Computed values

Calculations on the reaction SiH(CH3)3* → SiH(CH3)2* + CH3* on Mo(110) precovered with 5.3 I per nm² (1.12 nm² cell) with optB88-vdW//rev-vdW-DF2 (remark: the same calculation in rev-vdW-DF2 missed its lab check on clean surfaces' barriers; the barrier may be too high, as the path starts above the reactants' lowest state; the layer rearranges into a higher form than its reference, and a lower one may exist; only an estimate, as no saddle converged) yield an activation barrier from the adsorbed reactant of 1.37 eV, an energy of the transition state relative to the gas-phase reactant of 0.92 eV and an energy of the transition state less that on the clean surface, both relative to the gas of 0.53 eV.
With optB88-vdW//rev-vdW-DF2, we obtain for N2H4* → 2 NH2* on Cp-precovered Ir(211) (1.6 Cp/nm²) (lateral cell area: 1.82 nm²) (remark: the same calculation in rev-vdW-DF2 missed its lab check on clean surfaces' barriers) an activation barrier from the adsorbed reactant of 0.16 eV and a reverse activation barrier from the separately adsorbed products of 2.68 eV.
Calculations on the SiH2I2* → SiHI2* + H* step on Si-terminated NiSi2(111) at a CO precoverage of 7.8 nm⁻² (lateral cell area: 1.15 nm²) with rev-vdW-DF2 (remark: this method missed its lab check on clean surfaces' barriers; the surface itself rearranges; the layer rearranges into a lower form than its reference; the layer has a lower arrangement that the search missed; counts from the reactant's rearranged layer; the top may be too high, as its layer is in a higher form than the reactant's; the layer is metastable) yield an activation barrier from the adsorbed reactant of 0.98 eV.
With r2SCAN+rVV10//rev-vdW-DF2, we obtain for the reaction CHCN* → CH* + CN* on Ni/Si-terminated NiSi(010) (axes b < a < c) (remark: the same calculation in rev-vdW-DF2 missed its lab check) an activation barrier from the adsorbed reactant of 1.10 eV.
With rev-vdW-DF2, we obtain for the bond scission of adsorbed Al(C2H5)Cl2 that gives AlCl2* and C2H5* on the Al-terminated (100) surface of NiAl (remark: this method missed its lab check) an activation barrier from the adsorbed reactant of 0.59 eV and an energy of the transition state relative to the gas-phase reactant of -2.03 eV.
With optB88-vdW//rev-vdW-DF2, we obtain for CCHCHCC* → CCHCHC* + C* on Rh(100) (remark: the same calculation in rev-vdW-DF2 missed its lab check) an activation barrier from the adsorbed reactant of 0.99 eV.
With r2SCAN+rVV10//rev-vdW-DF2, we obtain for AlCl2F(a) → AlCl2(a) + F(a) on the Al-terminated (10-11) face of Ni2Al3 (remark: the same calculation in rev-vdW-DF2 missed its lab check) an activation barrier from the adsorbed reactant of 0.71 eV and an energy of the transition state relative to the gas-phase reactant of -2.03 eV.
With rev-vdW-DF2, we obtain for the reaction Ru(cymene)(tmm)* → Ru(cyclo[C(C(CH3)2)CHCHC(CH3)CHCH])(tmm)* + H* on Ru(0001) precovered with 1.9 tmm per nm² (1.59 nm² cell, cymene: p-cymene, tmm: trimethylenemethane) (remark: this method missed its lab check on clean surfaces' barriers; the barrier may be too high, as the path starts above the reactants' lowest state) an activation barrier from the adsorbed reactant of 0.99 eV.
With r2SCAN+rVV10//rev-vdW-DF2, we obtain for the surface reaction Si2H6* → SiH3SiH2* + H* on CsCl-type RuSi (110), Ru/Si-terminated, carrying 7.2 Cl per nm² beforehand (lateral cell area: 0.97 nm²) (remark: the same calculation in rev-vdW-DF2 missed its lab check on clean surfaces' barriers; the surface itself rearranges; the layer rearranges into a higher form than its reference, and a lower one may exist) an activation barrier from the adsorbed reactant of 0.86 eV and an energy of the transition state less that on the clean surface, both relative to the gas of 1.53 eV.
With RPBE//rev-vdW-DF2, we obtain for Si2H6* → 2 SiH3* at the Si-terminated Mo3Si(110) surface covered beforehand by 3.7 PF3 per square nanometre (lateral cell area: 1.35 nm²) (remark: the layer rearranges into a higher form than its reference, and a lower one may exist; the saddle is mainly another motion than the bond's breaking; the reactant is unbound in this method, so this means little) an activation barrier from the adsorbed reactant of 0.29 eV.
Calculations on CH3C(CH2)O* dissociation to CH2C(CH2)O* + H* at the (111) surface of platinum with RPBE//rev-vdW-DF2 yield an activation barrier from the adsorbed reactant of 1.09 eV.
With rev-vdW-DF2, we obtain for the reaction SiH3N(CH3)2* → SiH2N(CH3)2* + H* on Si-terminated MnP-type RhSi(011) (axes b < a < c) precovered with 12.6 Si per nm² (1.58 nm² cell) (remark: this method missed its lab check on clean surfaces' barriers; the search may have missed a lower arrangement of the layer) an activation barrier from the adsorbed reactant of 0.35 eV and an energy of the transition state relative to the gas-phase reactant of -0.49 eV.
With optB88-vdW//rev-vdW-DF2, we obtain for HCHO* → HCO* + H* on the Si/Ti-terminated C54-TiSi2(131) surface (lattice parameters a < b < c) (remark: the same calculation in rev-vdW-DF2 missed its lab check) an activation barrier from the adsorbed reactant of 0.87 eV and an energy of the transition state relative to the gas-phase reactant of -1.48 eV.
Calculations on dissociation of adsorbed Al(C2H5)F2 into Al(C2H5)F* and F* on Al-terminated ZrAl3(110) (D0₂₃ structure) with optB88-vdW//rev-vdW-DF2 (remark: the same calculation in rev-vdW-DF2 missed its lab check) yield an activation barrier from the adsorbed reactant of 0.47 eV and an energy of the transition state relative to the gas-phase reactant of -1.63 eV.
Calculations on the reaction SiH3Cl* → SiH3* + Cl* on Si-terminated IrSi(011) (axes b < a < c) precovered with 5.1 F per nm² (lateral cell area: 1.57 nm²) with r2SCAN+rVV10//rev-vdW-DF2 (remark: the same calculation in rev-vdW-DF2 missed its lab check on clean surfaces' barriers; it may split as it lands) yield an activation barrier from the adsorbed reactant of 1.66 eV.
With rev-vdW-DF2, we obtain for the reaction Cu(P(CH3)3)(acac)* → Cu(CH3C(O)CHC(CH2)O)(P(CH3)3)* + H* on Al-terminated θ-CuAl2(001) precovered with 21.9 Cu per nm² (1.83 nm² cell, acac: acetylacetonate) (remark: this method missed its lab check on clean surfaces' barriers; the surface itself rearranges; a bond is so stretched that an adsorbate may be little more than its pieces; the layer rearranges into a lower form than its reference; an adsorbed state may be short-lived; it may split as it lands; counts from the reactant's rearranged layer; the top may be too high, as its layer is in a higher form than the reactant's; the layer is metastable) an activation barrier from the adsorbed reactant of 1.06 eV.
With rev-vdW-DF2, we obtain for CH3* → CH2* + H* on Al/Ru-terminated RuAl(110) (remark: this method missed its lab check) an activation barrier from the adsorbed reactant of 0.30 eV.
Calculations on the reaction Al(dmap)(CH3)* → Al(dmap)* + CH3* on Al/Cu-terminated η2-CuAl(001) (axes b < c < a) (dmap: 1-dimethylamino-2-propoxide) with r2SCAN+rVV10//rev-vdW-DF2 (remark: the same calculation in rev-vdW-DF2 missed its lab check; the barrier may be too low, as DFT didn't follow the whole path) yield an activation barrier from the adsorbed reactant of 0.86 eV.
Calculations on Co(CH2CHCH2)(CO)3* → Co(CH2CHCH)(CO)3* + H* on I-precovered, Si-terminated CoSi2(111) (6.1 I/nm²) (lateral cell area: 1.49 nm²) with optB88-vdW//rev-vdW-DF2 (remark: the same calculation in rev-vdW-DF2 missed its lab check on clean surfaces' barriers; the barrier may be far too high, as the path may not begin at the reactant's lowest pose; the layer rearranges into a higher form than its reference, and a lower one may exist; the search may have missed a lower arrangement of the layer) yield an activation barrier from the adsorbed reactant of 1.83 eV and an energy of the transition state relative to the gas-phase reactant of 1.24 eV.
With r2SCAN+rVV10//rev-vdW-DF2, we obtain for the elementary step SiHCl3* → SiCl3* + H* on CoSi(100) (Co/Si termination, Cl precoverage 8.5 nm⁻²) (lateral cell area: 1.17 nm²) (remark: the same calculation in rev-vdW-DF2 missed its lab check on clean surfaces' barriers; the surface itself rearranges; the layer rearranges into a higher form than its reference, and a lower one may exist; the slab's lower magnetic state isn't used) an activation barrier from the adsorbed reactant of 1.85 eV.
Calculations on the reaction Hf(MeCp)N* → HfN* + (MeCp)* on Hf/N-terminated HfN(100) with r2SCAN+rVV10//rev-vdW-DF2 (remark: the same calculation in rev-vdW-DF2 missed its lab check; DFT didn't follow the whole path) yield an activation barrier from the adsorbed reactant of 1.12 eV.
With r2SCAN+rVV10//rev-vdW-DF2, we obtain for BHN(C(CH3)(NCH3))(CH3)* → Me-amd* + BH* on the Co(0001) surface (Me-amd: N,N'-dimethylacetamidinate) (remark: the same calculation in rev-vdW-DF2 missed its lab check) an activation barrier from the adsorbed reactant of 0.73 eV.